Simulation summary

PW6B95-D3(BJ)//ωB97X-D3(BJ) (ωB97X-V for some structures) gives an intermediate in the gas-phase ligand-exchange reaction MoCl4 + Al(CH3)3 → Mo(CH3)Cl3 + Al(CH3)2Cl (spin multiplicity 3, containing both old and new bonds) (remark: not checked against measurements) an enthalpy at 298 K with respect to the infinitely separated reactants of -88.8 kJ mol⁻¹. r2SCAN-D4//ωB97X-D3(BJ) gives the pre-reaction complex of the gas-phase oxidative addition PtCl2(CO) + Si2H6 → Pt(SiH3)2Cl2(CO) (S = 0) (remark: not checked against measurements) an enthalpy at 298 K with respect to the infinitely separated reactants of -140.5 kJ mol⁻¹. PW6B95-D3(BJ)//ωB97X-D3(BJ) gives the HfCl4···SiH3N(CH3)2 reactant complex on the gas-phase ligand-exchange pathway to Hf(N(CH3)2)Cl3 + SiH3Cl (S = 0) (remark: not checked against measurements) an enthalpy at 298 K with respect to the infinitely separated reactants of -75.5 kJ mol⁻¹. PW6B95-D3(BJ)//ωB97X-D3(BJ) gives the reactant complex of the gas-phase reaction Zr(N(CH3)2)4 + cyclo[NHSiH2NHSiH2] → Zr(cyclo[NSiH2NHSiH2])(N(CH3)2)3 + HN(CH3)2 (singlet; second reactant: a molecular model of a silazane ring of two Si; surface modeled: silicon nitride) (remark: not checked against measurements; a structure keeps a stray imaginary mode) an enthalpy at 298 K with respect to the infinitely separated reactants of -85.6 kJ mol⁻¹.